Calculated properties

compound & symmetry & case & theory & result \\
\hline
hexagonal La2Si3O9 & #176 & (10-10) surface plane, top layer 2 O, then 2 O and 2 La & r²SCAN & filled surface-state position with respect to the VB maximum 0.65 eV; mean tensile surface stress (τ_11 + τ_22)/2 0.8 N/m \\
orthorhombic FeNa2KO3 & #62 & (001) surface plane, top layer 2 Na, then O, from the bulk band edges & HSE06 & ionization potential 4.3 eV \\
tetragonal SnPb3Te4 & #123 & neutral Pb vacancy (VPb), Wyck. 2h, x/a = 0.5, y/b = 0.5, z/c = 0.25, Pb-rich chemical potentials & r2SCAN+rVV10 & formation energy E_f 1.0 eV \\
orthorhombic Ru2Ge3 & - & (100) surface plane, top layer half a plane of Ge, then Ge and 2 Ru, from the bulk band edges & HSE06 & ionization potential 4.6 eV \\
monoclinic Ti3Ca2O8 & #12 & Ti self-interstitial (Ti_i) & HSE06 & (+3/+4) thermodynamic transition level above the valence band edge 3.41 eV; (+3/+4) thermodynamic transition level below the conduction band edge 1.00 eV \\
orthorhombic LaInO3 & Pnma & neutral La vacancy, La-rich & r²SCAN & formation energy E_f 12.8 eV \\
tetragonal Mo2MgSi2 & #127 & (001) surface plane, top layer half a plane of MgSi2, then 2 Mo & r²SCAN & shift of the outer Mg atoms toward the vacuum, relative to the slab midplane -0.19 Å; shift of the outer Si atoms toward the vacuum, relative to the slab midplane -0.15 Å \\
monoclinic BiSb3O9 & #11 & Sb-site Ni (NiSb), Wyckoff 4f, x = 0.47, y = 0.01, z = 0.7 & r2SCAN with HSE06 band edges & photoluminescence linewidth at 300 K for recombination of a conduction-band electron with the defect in charge state 0 0.55 eV \\
monoclinic SnHgCu2SeS3 & #8 & S-site N (NS), Wyckoff site 2a, (x, y, z) = (0.89, 0, 0.77), atomic chemical potentials minimizing the defect formation energy & r2SCAN with HSE06 band edges & ΔE_f(q = 0) with the Fermi energy at the VBM 3.43 eV; ΔE_f(q = -1) with the Fermi energy at the VBM 3.48 eV \\
α-quartz SiO2 & P3221 & S on O's site next to interstitial F & PBE0 & metastable (+1/+2) thermodynamic transition level above the valence band edge 0.49 eV \\
monoclinic ordered Mg0.5Cd0.5Te & #8 & Cd vacancy (VCd), Wyckoff site 2a, (x, y, z) = (0.75, 0, 0.25), atomic chemical potentials minimizing the defect formation energy & r2SCAN+rVV10 with HSE06 band edges & ΔE_f(q = +3) with the Fermi energy at the VBM 1.75 eV; ΔE_f(q = +2) with the Fermi energy at the VBM 1.56 eV; ΔE_f(q = 0) with the Fermi energy at the VBM 2.44 eV; ΔE_f(q = -1) with the Fermi energy at the VBM 2.58 eV; ΔE_f(q = -2) with the Fermi energy at the VBM 3.76 eV \\
alpha-yttrium disilicate & #2 & (001) surface plane, top layer O, then 2 O, from the bulk band edges & r²SCAN & ionization potential 6.6 eV \\